Simulation summary

Crystal, Space group, System, Functional, Remark, Result, experimental value
Ni1 Pd3, I4/mmm, "Co_Ni, site fraction 1/8", mTASK, -, density of states N(E) averaged over approximately EF ± 0.4 eV 1.000 states/eV per atom; DOS spin polarization near EF -60.84 %; net μ_spin per cell 16.61 μB; largest local spin magnetic moment μ_spin 2.410 μB, -
Mn1 Ni9 Pt2, -, "(0001) film, approx. thickness: 12 Å, orientation: {111} (parent cubic basis), substitution: Fe for outermost Ni", PBEsol+DMFT, -, calculated energy gap 0.0 eV, -
Al3 In1 N3 P1, Pm, "neutral Va_P, 32 atoms per supercell, pure elements as reference", DFT-LDA, doubtful: it includes the strain energy of another functional's geometry, formation energy E_f 2.7 eV, -
Bi1 Lu1 O6 Sr2, C2/m, "neutral Lu_Sr, cell size N_atoms = 30", r2SCAN meta-GGA, -, net μ_spin per cell 1 μB; largest local spin magnetic moment μ_spin 0.150 μB, -
Ag2 In1 Zr1, P4mm, -, r2SCAN meta-GGA, -, density of states N(E) averaged over approximately EF ± 0.2 eV 0.552 states/eV per atom; Fermi velocity averaged over the Fermi surface 5.171 10⁵ m/s, -
Rb2CaZn2SeS3, Cm, -, r²SCAN+D4, -, conduction-band effective mass 0.29 m0, -
Mg1 O8 V2 Zn2, C2/m, -, r²SCAN+D3(BJ)-ATM, doubtful, conduction-band effective mass 4.36 m0, -
Al4 As8 Ga3 In1, C2, "neutral Al_Ga (site 1 of 2), 32 atoms per supercell, pure elements as reference", HSE06 hybrid DFT, doubtful: it includes the strain energy of another functional's geometry, formation energy E_f -0.4 eV, -
LuPdSn, P31m, "Y substituting for Lu, 1 in 9", SevenNet-l3i5 (machine-learned potential), doubtful: it relaxed to a cell whose proportions differ from the given one's by over 8%, substitutional energy -0.1 eV, -
Al2 O6 W1(11-20) surface, P-31m, 9.5 Å slab, HSE06 hybrid DFT, -, mean nearest-neighbour distance 1.800 Å; slab thickness between the outermost nuclei 9.068 Å; shortest interatomic distance d_min 1.706 Å, -
La2Ru2Ir2AsP3, C2, -, r2SCAN meta-GGA, -, density of states N(E) averaged over approximately EF ± 0.4 eV 0.449 states/eV per atom; mixing energy relative to LaRuIrAs2 and LaRuIrP2 in the I-4m2 structure -2.140 meV per atom, -
Al4 As1 P2 Sb1, P3m1, -, MACE-MPA-0 (machine-learned potential), -, V/N 23 Å^3/atom, -
Rb2 Sn1 Sr1 Te4(001) surface, I-42m, 11.9 Å slab, PET-OMat-S (machine-learned potential), -, surface formation energy 0.4 J/m^2, -
C4 Ge2 Si1 Sn1, I-4, -, r2SCAN meta-GGA, -, V/N 12 Å^3/atom, -
Ni3C, R-3c, "Cl substituting for C, 12.5% Cl", r2SCAN meta-GGA, -, density of states N(E) averaged over approximately EF ± 0.4 eV 0.595 states/eV per atom, -
Ca1 F2, Fm-3m, "Cr_Ca, site fraction 1/8", DD-r²SCANH, -, calculated largest gap near EF 8.610 eV; calculated HOMO-LUMO gap 8.610 eV; net μ_spin per cell 4 μB; largest local spin magnetic moment μ_spin 3.504 μB, undoped Ca1 F2 (Fm-3m): band gap = 12.0 eV (298 K)
YInI6, C2, -, HISS, -, calculated Eg^dir 3.004 eV, -
Co1 Ga2(001) surface, Cmcm, 22.4 Å slab, r²SCAN+rVV10, -, density of states N(E) averaged over approximately EF ± 0.2 eV 0.422 states/eV per atom, -
Li2TlMnBr6, P-1, "(100) surface, 15.6 Å film", GGA-PBEsol, -, surface formation energy 0.1 J/m^2, -
Cs5 Cu1 Sb2, R-3m, -, HSE06 hybrid DFT, -, a-axis length 6.504 Å; c-axis lattice parameter 29.83 Å; crystal density 4.430 g/cc; mean nearest-neighbour distance 3.379 Å; average nearest-neighbor distance around Cs (CN = 8) 4.014 Å, -
rock-salt MgO, -, "Te_Mg, site fraction 1/27", HSE06 hybrid DFT, -, ⟨d⟩ from the doped site to its 6 NNs 2.347 Å; per-atom volume change ΔV/V0 4.396 %, -
Ge2 La3 Pt4(001) surface, C2/m, 16.5 Å slab, BEEF-vdW, -, density of states N(E) averaged over approximately EF ± 0.2 eV 0.622 states/eV per atom, -
Ge2 La1 Pd4, P42/mnm, "Sn_Ge, site fraction 1/8", r2SCAN meta-GGA, -, a-axis length 7.996 Å; c-axis lattice parameter 3.948 Å; ⟨d⟩ from the doped site to its 6 NNs 2.674 Å; per-atom volume change ΔV/V0 1.614 %, -
Cu2 Fe1 S4 Sn1(100) surface, I-42m, 5.4 Å slab, MACE-MPA-0 (machine-learned potential), not the ground state, surface formation energy 0.6 J/m^2, -